Calculated properties

r2SCAN predicts that an N interstitial at the Σ5 (310)/[001] symmetric tilt GB in NiSi<sub>2</sub> (fluorite structure) (A = 0.92 nm² per solute) (remark: not checked against measurements) has a ground-state-site segregation energy from an interstitial site in bulk NiSi<sub>2</sub> (negative if energetically favourable) of -1.81 eV.